Simulation summary

(101)-oriented alpha-cristobalite SiO2 with 4.9 Q3 Si-OH surface sites per nm², band of the O-H stretch of weakly hydrogen-bonded OH bonded to Si (the higher in wavenumber of 2 such; 2 modes per cell) at the reacting site after the step O-Ru(C5H5)* + HCOOH → O-Ru(O2CH)* + CpH (earlier: RuCp2 binds at O-H and loses Cp as CpH), slab model with a cell area of 1.6 nm² by r2SCAN+rVV10 (remark: such values missed their lab check in r2SCAN+rVV10; the product may have lower forms; rough for a hydrogen-bonded group) → anharmonic wavenumber ν̃_anh (Morse approximation) 3559 cm^-1